Relaxed structures from a DFT study of Ag on Si's site in SiC (F-43m); 3C polytype

They can include metastable forms, forms that only their symmetry keeps from distorting, and reference structures, such as a clean host or a free molecule. Many lattices were held, and may come from another functional. Learned potentials proposed many of the starting structures, and made any amorphous part.

A supercell with the defect (1 Ag, 108 C and 107 Si atoms, charge -1), relaxed in HSE06:
216
Lattice="0 13.0701 0 -13.0701 0 0 0 0 13.0701" pbc="T T T"
Si -8.709 0.001 0
Si -4.361 -0.001 0.001
Si -10.857 2.193 0.002
Si -6.535 2.181 0
Si -2.21 2.19 0.001
Si 0.001 4.35 0
Si -8.7 4.371 0
Si -4.369 4.369 0.001
Si -10.893 6.536 0
Si -6.535 6.535 0
Si -2.177 6.535 0.001
Si -8.702 8.701 0
Si -4.371 8.699 0.001
Si -0.001 8.721 0
Si -6.535 10.889 0
Si -2.212 10.878 0.009
Ag -0.002 13.062 0.008
C -7.622 1.091 1.092
C -3.288 1.093 1.097
C -9.77 3.298 1.088
C -5.451 3.273 1.093
C -1.093 3.264 1.089
C -11.981 5.444 1.089
C -3.269 5.448 1.092
C -7.618 5.455 1.092
C -9.802 7.623 1.091
C -5.453 7.614 1.092
C -1.09 7.626 1.09
C -11.98 9.809 1.087
C -7.62 9.797 1.092
C -3.302 9.77 1.09
C -9.784 11.977 1.093
C -5.449 11.978 1.092
C -11.806 1.224 1.215
C -1.27 11.85 1.221
Si -10.863 0.005 2.189
Si -6.535 0 2.181
Si -13.061 2.179 2.179
Si -8.71 2.183 2.182
Si -4.365 2.179 2.182
Si -10.886 4.357 2.178
Si -6.536 4.36 2.181
Si -2.177 4.353 2.178
Si -8.714 6.536 2.18
Si -4.357 6.534 2.181
Si 0 6.535 2.177
Si -10.896 8.719 2.175
Si -6.535 8.71 2.181
Si -2.186 8.712 2.179
Si -8.707 10.891 2.179
Si -4.361 10.886 2.184
Si -0.017 10.891 2.179
Si -2.212 13.061 2.193
C -9.773 1.089 3.295
C -5.452 1.092 3.275
C -1.094 1.087 3.264
C -11.978 3.283 3.283
C -7.621 3.273 3.273
C -3.27 3.268 3.269
C -9.801 5.449 3.271
C -5.446 5.446 3.271
C -1.09 5.447 3.269
C -11.981 7.624 3.268
C -7.625 7.623 3.271
C -3.27 7.62 3.272
C -9.802 9.802 3.268
C -5.45 9.796 3.274
C -1.095 9.784 3.286
C -11.98 11.983 3.262
C -7.62 11.978 3.274
C -3.302 11.98 3.3
Si -0.001 0 4.349
Si -8.702 0 4.369
Si -4.371 -0.001 4.372
Si -10.887 2.178 4.357
Si -6.536 2.181 4.361
Si -2.177 2.175 4.353
Si -8.713 4.359 4.358
Si -4.357 4.357 4.358
Si 0.001 4.361 4.361
Si -10.892 6.536 4.356
Si -6.535 6.535 4.358
Si -2.179 6.534 4.358
Si -8.715 8.714 4.357
Si -4.358 8.711 4.359
Si -0.002 8.708 4.362
Si -10.896 10.894 4.352
Si -6.535 10.889 4.361
Si -2.186 10.891 4.358
C -11.981 1.089 5.444
C -3.269 1.091 5.449
C -9.801 3.271 5.448
C -5.445 3.27 5.447
C -1.09 3.268 5.446
C -11.98 5.45 5.45
C -7.624 5.447 5.447
C -3.268 5.446 5.447
C -9.803 7.624 5.446
C -5.447 7.622 5.448
C -11.981 9.802 5.446
C -7.625 9.799 5.447
C -9.802 11.979 5.447
C -1.09 11.98 5.444
C -7.618 1.091 5.454
C -1.091 7.619 5.451
C -3.27 9.798 5.45
C -5.454 11.978 5.456
Si -10.893 0 6.535
Si -6.535 0 6.535
Si -2.177 0 6.535
Si -8.713 2.181 6.535
Si -4.356 2.18 6.535
Si 0 2.177 6.535
Si -10.891 4.357 6.535
Si -6.535 4.358 6.535
Si -2.179 4.356 6.535
Si -8.714 6.535 6.535
Si -4.357 6.535 6.536
Si 0 6.535 6.536
Si -10.891 8.714 6.534
Si -6.535 8.712 6.535
Si -2.179 8.713 6.536
Si -8.714 10.89 6.534
Si -4.357 10.889 6.536
Si 0 10.893 6.535
C -9.801 1.092 7.621
C -5.451 1.091 7.616
C -1.089 1.089 7.626
C -11.98 3.269 7.623
C -7.624 3.27 7.623
C -3.269 3.27 7.622
C -9.802 5.446 7.624
C -5.446 5.447 7.624
C -1.09 5.449 7.621
C -11.98 7.621 7.62
C -7.624 7.623 7.623
C -3.268 7.623 7.625
C -9.801 9.799 7.621
C -5.446 9.799 7.624
C -1.09 9.801 7.624
C -11.981 11.981 7.626
C -7.617 11.979 7.615
C -3.269 11.978 7.622
Si -8.699 0.001 8.699
Si -4.369 -0.001 8.701
Si 0.001 0 8.72
Si -10.891 2.178 8.715
Si -6.533 2.181 8.71
Si -2.182 2.178 8.714
Si -8.713 4.358 8.712
Si -4.356 4.358 8.712
Si 0 4.362 8.709
Si -10.891 6.535 8.713
Si -6.535 6.535 8.712
Si -2.179 6.535 8.714
Si -8.713 8.712 8.711
Si -4.356 8.712 8.713
Si 0.001 8.709 8.709
Si -10.886 10.892 8.713
Si -6.536 10.889 8.71
Si -2.177 10.892 8.717
C -11.975 1.089 9.804
C -7.618 1.092 9.796
C -3.297 1.088 9.776
C -9.799 3.27 9.801
C -5.448 3.272 9.798
C -1.091 3.283 9.788
C -11.98 5.447 9.802
C -7.624 5.447 9.8
C -3.269 5.448 9.8
C -9.8 7.622 9.799
C -5.445 7.623 9.8
C -1.09 7.624 9.802
C -11.977 9.787 9.787
C -7.621 9.797 9.797
C -3.27 9.801 9.802
C -9.77 11.982 9.772
C -5.451 11.977 9.797
C -1.092 11.981 9.806
Si -6.535 0 10.889
Si -2.21 -0.001 10.88
Si -8.704 2.182 10.889
Si -4.36 2.182 10.889
Si -0.003 2.181 10.889
Si -10.891 4.355 10.892
Si -6.533 4.36 10.889
Si -2.182 4.356 10.893
Si -8.713 6.535 10.889
Si -4.356 6.535 10.89
Si 0 6.535 10.893
Si -10.887 8.713 10.892
Si -6.536 8.71 10.889
Si -2.176 8.717 10.895
Si -13.06 10.891 10.891
Si -8.71 10.888 10.887
Si -4.365 10.889 10.891
Si -10.857 13.068 10.877
C -1.262 1.222 11.849
C -11.805 11.856 11.846
C -9.781 1.096 11.974
C -5.448 1.091 11.979
C -11.975 3.266 11.981
C -7.618 3.274 11.978
C -3.297 3.294 11.982
C -9.801 5.449 11.979
C -1.089 5.444 11.981
C -5.451 5.454 11.979
C -11.981 7.626 11.981
C -7.618 7.616 11.979
C -3.269 7.622 11.979
C -9.773 9.775 11.981
C -5.452 9.795 11.979
C -1.093 9.807 11.984
C -7.622 11.979 11.979
C -3.288 11.974 11.978
Si -10.863 10.882 13.064
